(111) surface of silicon with every outermost atom terminated by a single hydrogen atom, etch step (*Si)3Si• + CHF3(g) → (*Si)3SiF + CHF2(g) (the dangling bond taking F from CHF3), in-plane cell area of 1.15 nm²
functional: rev-vdW-DF2//r2SCAN+rVV10
remark: not checked against measurements
ΔE_ads prior to reaction (< 0 when bound): -0.13 eV
overall reaction energy (isolated reactants to isolated products): -0.29 eV
adsorbed product complex energy with respect to the isolated reactants: -0.43 eV
desorption energy E_des of the volatile product: 0.14 eV

α-cristobalite SiO2(101) with 4.9 single silanols per nm², etch step (*O)3Si(NH2) + HCl(g) → (*O)2SiCl(NH2) + *OH (HCl breaking the Si-O back bond), 1.63 nm² cell
functional: RPBE//r2SCAN+rVV10
remark: not checked against measurements
ΔE_ads prior to reaction (< 0 when bound): -0.05 eV
reaction energy ΔEr (product relative to isolated reactants): 1.68 eV
reaction energy from separated reactants to product at the most favorable site found: 0.46 eV